With r²SCAN, we obtain for CaBiScTiO6 [R3] a net magnetization of 0.00 Bohr magnetons per atom.
Calculations on CuSe [P4/nmm] with r²SCAN yield a net magnetization of 0.00 Bohr magnetons per atom.
Calculations on Sr15LaBi12Br4 [Im-3m] with r²SCAN+rVV10 yield a net magnetization of 0.00 Bohr magnetons per atom.
With r²SCAN+rVV10, we obtain for Zn3Ge2Te5 [R3m] a net magnetization of 0.00 Bohr magnetons per atom.
Calculations on TlLaTeSe [F-43m] with r²SCAN+rVV10 yield a net magnetization of 0.00 Bohr magnetons per atom.
With r²SCAN+rVV10, we obtain for SrAlH5 [P2_12_12_1] a net magnetization of 0.00 Bohr magnetons per atom.
With r²SCAN, we obtain for Sc4Tc2AlSi [P4/mmm] a net magnetization of 0.00 Bohr magnetons per atom.
Calculations on Zr4Nb4Ni [C2/m] with r²SCAN yield a net magnetization of 0.00 Bohr magnetons per atom.
Calculations on Fe2Pd [P4/mmm] with r²SCAN yield a net magnetization of 2.10 Bohr magnetons per atom.
Calculations on CaLa(O2)2F [Cmcm] with r²SCAN yield a net magnetization of 0.00 Bohr magnetons per atom.
With r²SCAN, we obtain for Y2Ti3O9 [Pnma] a net magnetization of 0.00 Bohr magnetons per atom.
Calculations on ZnAl3SiN5 [P1] with r²SCAN yield a net magnetization of 0.00 Bohr magnetons per atom.